PBEsol run on ScHf4Ti (Amm2, No. 38), +1.2% biaxial strain in the (100) plane finished: lowest Γ-point phonon frequency excluding acoustic modes (imaginary reported as negative) = 89.01 cm⁻¹
HSE06 run on infinite-layer SrCuO2 (P4/mmm), -1.6% biaxial strain in the (001) plane finished: lowest Γ-point phonon frequency excluding acoustic modes (imaginary reported as negative) = 156.6 cm⁻¹